First-principles data

| Crystal | Case | Theory | Remark | Total electron-impact ionization cross section Q_ion(50 eV) [Å²] | Total electron-impact ionization cross section Q_ion(70 eV) [Å²] | Total electron-impact ionization cross section Q_ion(100 eV) [Å²] | Total electron-impact ionization cross section Q_ion(200 eV) [Å²] | Total electron-impact ionization cross section Q_ion(500 eV) [Å²] | Total electron-impact ionization cross section Q_ion(1000 eV) [Å²] |
|---|---|---|---|---|---|---|---|---|---|
| gaseous IrCp(C2H4)2 | name: (cyclopentadienyl)bis(ethylene)iridium | binary-encounter-Bethe (BEB) theory on G0W0 levels//ωB97X-D3(BJ) | not checked against measurements | 31.3 | 32.4 | 31.1 | 24.3 | 14.1 | 8.53 |
| gaseous Se(NEtMe)2 | name: bis(ethylmethylamido)selenium | binary-encounter-Bethe (BEB) theory on Hartree-Fock orbitals with an ωB97M-V threshold | not checked against measurements | 23.1 | 24.5 | 23.8 | 18.8 | 11.0 | 6.62 |